Calculated properties

interface between a-Zr0.6Al0.4O1.8 and 4H-SiC / r²SCAN (remark: a learned potential made the glass) / insulator density 4.51 g/cm³ / optical permittivity of the dielectric 3.83